Calculated properties

Crystal & Symmetry & System & Method & Remark & Result \\
\hline
Sc4S & R-3m & Se substituting for S, 1 in 7 & PBEsol & - & density of states within about 0.4 eV of the Fermi level 1.345 states/eV per atom \\
omega-phase Ti & - & La$_{\mathrm{Ti}}$ (14-fold site), doped with 11.1% lanthanum & r2SCAN & - & density of states within about 0.4 eV of the Fermi level 1.257 states/eV per atom \\
TiCoSi & P$\bar{6}$2m, hexagonal & Li$_{\mathrm{Co}}$, 1/9 substitution & r2SCAN & - & density of states within about 0.4 eV of the Fermi level 0.617 states/eV per atom \\
LaPt$_4$Zn$_6$ & P$\bar{6}$m2, hexagonal & Au$_{\mathrm{Zn}}$ (11-fold site), 1/18 substitution & GAM & - & density of states within about 0.4 eV of the Fermi level 0.400 states/eV per atom \\
WVS3Se & Imm2, orthorhombic & neutral vacant W site, 24-atom host supercell & r2SCAN & - & density of states within about 0.4 eV of the Fermi level 0.240 states/eV per atom; spin polarisation near the Fermi level -13.92 %; net spin moment of the cell 3.979 μB; largest spin moment on one atom 1.022 μB \\
La$_8$As$_4$PSe$_3$ & R$\bar{3}$m, rhombohedral & neutral V$_{\mathrm{As}}$ (site 2 of 2), 32 atoms per supercell & PBEsol & - & density of states within about 0.4 eV of the Fermi level 0.469 states/eV per atom \\
Cr$_5$Rh & P4/mmm, tetragonal & Mn$_{\mathrm{Cr}}$ (13-fold site), 1/20 substitution & r2SCAN & doubtful & density of states within about 0.4 eV of the Fermi level 0.597 states/eV per atom; spin polarisation near the Fermi level 73.43 %; net spin moment of the cell 13.83 μB; largest spin moment on one atom 3.770 μB \\
Sc$_6$FeZn$_5$ & C2/m, monoclinic & - & r2SCAN & - & density of states within about 0.4 eV of the Fermi level 0.615 states/eV per atom \\
Ti$_5$Se$_4$ & I4/m, tetragonal & C$_{\mathrm{Se}}$, 1/12 substitution & HSE06 & - & density of states within about 0.4 eV of the Fermi level 0.513 states/eV per atom \\
Ga$_7$Al$_3$ & P$\bar{1}$, triclinic & neutral Ga$_{\mathrm{Al}}$ (next to 2 Al and 10 Ga), 30 atoms per supercell & r2SCAN & doubtful & density of states within about 0.4 eV of the Fermi level 0.330 states/eV per atom \\
Sr3Ag9In2 & C2/m & - & OFR2 & - & density of states within about 0.4 eV of the Fermi level 0.423 states/eV per atom \\
A15 Nb$_3$Ge & - & - & SOGGA & - & density of states within about 0.4 eV of the Fermi level 1.079 states/eV per atom \\
In$_4$PAs$_3$ & R$\bar{3}$m, rhombohedral & neutral V$_{\mathrm{P}}$, 32 atoms per supercell & r2SCAN & - & density of states within about 0.4 eV of the Fermi level 0.375 states/eV per atom \\
Pd$_8$AuSn$_6$ & R$\bar{3}$, rhombohedral & - & r²SCAN+SOC & - & density of states within about 0.4 eV of the Fermi level 0.375 states/eV per atom \\
Ir$_2$PdSi$_2$ & P4/mbm, tetragonal & - & rev-vdW-DF2 & - & density of states within about 0.4 eV of the Fermi level 0.349 states/eV per atom \\
Ti$_3$MnRh$_2$ & P4/mmm, tetragonal & W$_{\mathrm{Ti}}$ (14-fold site), 1/12 substitution & MS-PBEl & - & density of states within about 0.4 eV of the Fermi level 0.822 states/eV per atom \\